First-principles data

1. clean Ge(001)-(2×1), reaction Ga (adatom) + Ge (top layer) → Ga (top layer) + Ge (adatom) (an adatom's exchange into the top layer), 2.56 nm² surface cell: transition-state theory on r2SCAN+rVV10 (remark: not checked against measurements) log10 of k in 1/s for the activated step at a temperature of 300 °C 5.3, log10 of k in 1/s for the activated step at a temperature of 400 °C 6.4, log10 of k in 1/s for the activated step at a temperature of 500 °C 7.3
2. one Co atom on free-standing monolayer 1T-PtS2 with two S vacancies, one in each face and as close as they can be, at the transition state for passing through: r2SCAN+rVV10 (remark: the saddle is unconfirmed) deformation energy, E_def, of the 2D sheet 2.40 eV
3. aqueous-phase reaction of two molecules of HF with the low-k SiCOH model cluster Si(OSiH3)2(CH3)–OSiH3 that breaks the Si–O bond, with 3 extra waters treated explicitly, 1 mol L⁻¹ preassembled etchant, direct pathway involving no adduct: ωB97M-V/SMD//B3LYP-D4 (remark: this method missed its lab check) gas-phase electronic contribution to the activation free energy at 25 °C 48.2 kJ/mol, ΔΔG‡_solv (continuum model, 25 °C) -39.2 kJ/mol, ΔZPVE term in ΔG‡ (25 °C) 3.0 kJ/mol, thermal enthalpy contribution to the Gibbs free energy of activation at 25 °C -4.2 kJ/mol, −TΔ‡S (25 °C) 67.6 kJ/mol
4. zinc-blende boron monophosphide (space group F-43m), Zn substituting for B, best-case growth conditions for incorporation, μ_Zn = -0.2 eV and μ_B = -0.57 eV with the elemental standard states as zero: r2SCAN with HSE06 band edges (remark: not checked against measurements) ΔEf(q = -1) with the Fermi energy at the VBM 3.42 eV, defect formation energy at mid-gap 2.44 eV
5. gaseous Ru(CO)(PMe3)⁺, doublet, cation of: carbonyl(trimethylphosphine)ruthenium: ωB97X-D3(BJ) Ru–C distance (center to ligand) 1.823 Å, interatomic distance d(Ru-P) 2.226 Å, carbon–ruthenium–phosphorus angle 87 deg
6. gaseous Te(NMe2)⁺, singlet, cation of: (dimethylamido)tellurium: B2GP-PLYP-D3(BJ)//ωB97X-D3(BJ) electronic energy difference (triplet minus singlet) 0.19 eV
7. gaseous MoCl2(OH)⁺, cation of: dichloro(hydroxo)molybdenum: ωB97M-V//ωB97X-D3(BJ) multiplicity of the electronic ground state 3
8. reaction Al(CH3CH(CH2)CH3)2(iPr-amd)* → Al(CH3CH(CH2)CH3)2* + iPr-amd* on Al/Co-terminated CoAl(110), iPr-amd: N,N'-diisopropylacetamidinate: harmonic transition-state theory on optB88-vdW//rev-vdW-DF2 (remark: the same calculation in rev-vdW-DF2 missed its lab check on barriers) log10 k_fwd (s⁻¹) at 200 °C 9.0, log10 k_fwd (s⁻¹) at 300 °C 9.8, log10 k_fwd (s⁻¹) at 400 °C 10.3, lg(k_rev/s⁻¹) at 300 °C, site-normalised, unit coverages 2.4, log10 of the fraction of gas-phase collisions with the surface that lead to reaction at 300 °C -0.1